Calculated properties

| Formula | System | Method | Remark | Lowest segregation energy, referenced to a substitutional site in bulk Ru (negative values favour segregation) [eV] |
|---|---|---|---|---|
| In solute at the (11-21)[1-100] symmetrical tilt grain boundary in hcp Ru | one solute atom per 0.84 nm² | DFT (r2SCAN) | this method missed its lab check | -0.54 |